Calculated properties

Compound	Symmetry	System	Functional	Remark	Surface energy [J/m²]	expt.
Ag3Au(001) slab	Pmmn, No. 59	5.0-Å-thick slab	GGA-PBEsol	-	1.0	-
lithium fluoride(001) slab	-	17.6-Å-thick slab	MS2	doubtful: it includes the strain energy of another functional's geometry	0.3	LiF (Fm-3m): surface energy 0.34 J/m² (experimental)
Ca2MnO8Ti2(110) slab	C2/m, No. 12	5.2-Å-thick slab	r²SCAN	doubtful: it includes the strain energy of another functional's geometry	1.0	-
Al5CoNi2Rh2(100) slab	C2/m, No. 12	11.7-Å-thick slab	PET-OMat-S (machine-learned potential)	-	1.8	-
In2Pt3(0001) slab	P63/mmc, No. 194	20.6-Å-thick slab	PET-OMat-S (machine-learned potential)	-	0.7	-
AuIn2	P4/nmm	(100) surface, 8.9 Å film	r2SCAN+rVV10	doubtful: it includes the strain energy of another functional's geometry	0.7	-
Au	Fm-3m	(111) surface, 14.2 Å film	PET-MAD-S 1.6 (machine-learned potential)	-	0.8	Au (Fm-3m): mean surface energy 1.39 J/m² (polycrystal)
TiSiC2	P63mc	(11-20) surface, 4.9 Å film	PET-OMat-S+D3(BJ) (machine-learned potential)	-	2.3	-
CeNi2As2	I4/mmm	(100) surface, 4.0 Å film	GGA-PBEsol	-	1.3	-
Ga2Ni3Sn2(001) slab	C2/m, No. 12	4.9-Å-thick slab	PET-OMat-S (machine-learned potential)	-	0.7	-
Pd	Fm-3m	(111) surface, 13.4 Å film	MEAM (force field)	-	1.4	Pd (fcc, Fm-3m): mean surface energy 2.1 J/m²
ordered Ta0.4Nb0.6N(010) slab	Amm2, No. 38	22.2-Å-thick slab	PET-MAD-S 1.6 (machine-learned potential)	-	3.5	-
C14 Laves phase CaLi2(10-10) slab	-	10.6-Å-thick slab	r²SCAN	-	0.5	-
ordered CuIn0.5Al0.5O2(11-20) slab	P-3m1, No. 164	6.1-Å-thick slab	PBE+D3	doubtful: it includes the strain energy of another functional's geometry	0.9	-
PbCdSnTe3	P3m1	(11-20) surface, 6.6 Å film	PET-MAD-S 1.6 (machine-learned potential)	doubtful: the cell's symmetry or starting geometry may have kept it from a lower structure	0.4	-
Be3MgO4(010) slab	Cm, No. 8	4.3-Å-thick slab	PBEsol+D3(BJ)	doubtful: it includes the strain energy of another functional's geometry	1.9	-
ordered Mg0.5Zn0.5O(11-20) slab	P3m1, No. 156	8.2-Å-thick slab	PET-OMAD-S (machine-learned potential)	-	1.3	-
CsCl-type GaIr(110) slab	Pm-3m, No. 221	10.8-Å-thick slab	LDA (VWN)	doubtful: it includes the strain energy of another functional's geometry	1.6	-
galena (lead sulfide)	Fm-3m, No. 225	(001) surface plane, 8.9-Å-thick slab	GGA-PBE	doubtful: it includes the strain energy of another functional's geometry	0.2	-
wurtzite aluminum arsenide(10-10) slab	P63mc, No. 186	3.5-Å-thick slab	GGA-PBEsol	-	0.6	-
P2TaV(100) slab	Imm2, No. 44	9.7-Å-thick slab	GGA-PBE	-	2.7	-
ordered Zr0.5Ti0.5O2(001) slab	P2/c, No. 13	10.3-Å-thick slab	rigid-ion Morse (force field)	-	1.4	-
ordered Mg0.4Cd0.2Hg0.4S0.4Te0.6(010) slab	Cm, No. 8	8.7-Å-thick slab	PET-OMat-S (machine-learned potential)	-	0.2	-
Ti5C2N3	C2/m	(100) surface, 13.4 Å film	optB88-vdW	doubtful: it includes the strain energy of another functional's geometry	2.2	-